First-principles data

| Compound | Symmetry | System | Functional | Result |
|---|---|---|---|---|
| monoclinic Ta<sub>2</sub>GaCl<sub>6</sub> (tantalum gallium chloride) | C2/m | under biaxial strain of -1.5% in the (001) plane | r2SCAN+rVV10 | longest distance from Cl to its first shell of neighbours 2.540 Å; strain normal to the (001) plane 0.542 % |
| orthorhombic C<sub>2</sub>Cl<sub>4</sub>N<sub>3</sub>P | Cmcm | at 8 GPa | r2SCAN+D3(BJ) | longest distance from Cl to its first shell of neighbours 1.944 Å; change in volume -22.11 % |
| orthorhombic C<sub>2</sub>H<sub>6</sub>Cl<sub>5</sub>SeTa | Cmc2<sub>1</sub> | under biaxial strain of +1% in the (001) plane | HSE06+D3 | longest distance from Cl to its first shell of neighbours 2.329 Å |
| C6H2Ga2Cl2O4 | P-1 | -0.8% uniaxial strain along [100] | HSE06+D3 | longest distance from Cl to its first shell of neighbours 2.122 Å; mean transverse strain 0.460 % |
| monoclinic Si<sub>2</sub>HCl<sub>5</sub> | P2<sub>1</sub>/c | at 0.5 GPa | r2SCAN+D3(BJ) | longest distance from Cl to its first shell of neighbours 2.046 Å; change in volume -5.590 % |
| monoclinic YAlCl<sub>6</sub> (yttrium aluminum chloride) | C2 | under biaxial strain of -1% in the (001) plane | HSE06+D3 | longest distance from Cl to its first shell of neighbours 2.631 Å; strain normal to the (001) plane 0.393 % |
| triclinic PtSCl<sub>2</sub> | P-1 | under biaxial strain of -2.4% in the (100) plane | r2SCAN+rVV10 | longest distance from Cl to its first shell of neighbours 2.382 Å; strain normal to the (100) plane 3.523 % |